First-principles data

| compound | system | theory | remark | cobalt–hydrogen bond length [Å] | distance from Co to its nearest bonded C neighbour [Å] | largest bond length d(Co–C) [Å] | d_min(Co_ads–Si_surf) [Å] | longest Co–Si bond length to the surface [Å] | height relative to the topmost heavy atom of the surface before adsorption [Å] |
|---|---|---|---|---|---|---|---|---|---|
| clean NiSi(010) (Pnma setting, b the shortest axis) | Co atom (bonded to H and 6 C, and to 2 Si of the surface) of intact adsorbed CoCp2, 0.89 nm⁻² coverage | r2SCAN+rVV10 | the thin slab distorts; the surface is metastable, as it has a lower form; partly dissociated, with a bond stretched by over 18%; a bond of the surface opens | 1.67 | 2.07 | 2.13 | 2.29 | 2.41 | 1.8 |